Calculated properties

Crystal	Space group	Theory	Result
Cr3Ta2Ge	#194	r²SCAN	states at the Fermi level per eV per atom of its element (Ta 5d) 0.30; states at the Fermi level per eV per atom of its element (Cr 3d) 0.35; states at the Fermi level per eV per atom of its element (Ge 4s) 0.005; states at the Fermi level per eV per atom of its element (Ge 4p) 0.078
GaZnBa	#44	r²SCAN	states at the Fermi level per eV per atom of its element (Ba 5d) 0.63; states at the Fermi level per eV per atom of its element (Zn 3d) 0.006; states at the Fermi level per eV per atom of its element (Ga 4s) 0.022; states at the Fermi level per eV per atom of its element (Ga 4p) 0.35
Nd2Ir7	R-3m	r²SCAN	states at the Fermi level per eV per atom of its element (Nd 5d) 0.28; states at the Fermi level per eV per atom of its element (Ir 5d) 0.92
Ba4PdSI2	P2/m	r²SCAN+rVV10	states at the Fermi level per eV per atom of its element (Ba 5d) 0.79; states at the Fermi level per eV per atom of its element (Pd 4d) 0.087; states at the Fermi level per eV per atom of its element (S 3p) 0.060; states at the Fermi level per eV per atom of its element (I 5p) 0.041
CoTa4Ge	#124	r²SCAN	states at the Fermi level per eV per atom of its element (Ta 5d) 0.67; states at the Fermi level per eV per atom of its element (Co 3d) 0.50; states at the Fermi level per eV per atom of its element (Ge 4s) 0.013; states at the Fermi level per eV per atom of its element (Ge 4p) 0.049
SnIn2Zr9	#123	r²SCAN	states at the Fermi level per eV per atom of its element (Zr 4d) 0.67; states at the Fermi level per eV per atom of its element (In 5s) 0.017; states at the Fermi level per eV per atom of its element (In 5p) 0.25; states at the Fermi level per eV per atom of its element (Sn 5s) 0.012; states at the Fermi level per eV per atom of its element (Sn 5p) 0.32
La4B3C4	#10	r²SCAN	states at the Fermi level per eV per atom of its element (La 5d) 0.25; states at the Fermi level per eV per atom of its element (La 4f) 0.038; states at the Fermi level per eV per atom of its element (B 2p) 0.12; states at the Fermi level per eV per atom of its element (C 2p) 0.092
HgPd2Cs	#166	r²SCAN	states at the Fermi level per eV per atom of its element (Pd 4d) 0.21; states at the Fermi level per eV per atom of its element (Hg 5d) 0.017